Simulation summary

| Crystal | System | Functional | Remark | Areal number density of film Ga to electrode Ru contacts [per nm²] | Minimum Ga(film)–Ru(electrode) interatomic distance d_min [Å] | avg. contact length, film Ga to electrode Ru [Å] | Areal number density of film Sc to electrode Ru contacts [per nm²] | Minimum Sc(film)–Ru(electrode) interatomic distance d_min [Å] | avg. contact length, film Sc to electrode Ru [Å] |
|---|---|---|---|---|---|---|---|---|---|
| wurtzite-type Ga0.67Sc0.33N(0001) capacitor with Ru-terminated RuAl(001) electrodes at zero bias | 8 cation planes thick, ordered alloy with zigzag chains of the rarer cation, CsCl-type RuAl strained to fit the film, single domain, at the interface that the polarization points toward | r²SCAN+rVV10 | not checked against measurements; an interface reacted | 23.5 | 2.43 | 2.68 | 14.1 | 2.58 | 3.00 |